{"compound": "trigonal TlSiS₃", "space_group": "P-31m", "system": "under biaxial strain of +1.5% in the (0001) plane, other dimensions fixed", "method": "r2SCAN+D3(BJ)", "theoretical band gap [eV]": 0.43}
{"compound": "tetragonal Zr₄LiAg intermetallic", "space_group": "P4/mmm", "method": "GAM", "theoretical band gap [eV]": 0.00}